Computed values

## Si2 V1 Zr2 (No. 127)
PBEsol+DMFT results
largest persistent d-electron local moment in the paramagnet: 0.525 Bohr magnetons
maximum short-time (τ = 0) d-shell moment: 1.983 Bohr magnetons
mass enhancement factor: 1.303